Simulation summary

Q: What does HSE06+D3(BJ)//r²SCAN+rVV10 give for a 6-atom Mn cluster on the bare InP(110) surface (putative global minimum, unreacted with the surface) (remark: the same calculation in r2SCAN+rVV10 missed its lab check; includes a change of depth between the clusters; a larger cell may hold a lower, longer shape; rests on an intact structure that is metastable against reacting with the surface; the program warned about an electronic state; the flat form isn't level)?
A: The E_frag (4 + 2 atoms, fragments adsorbed) is -0.18 eV.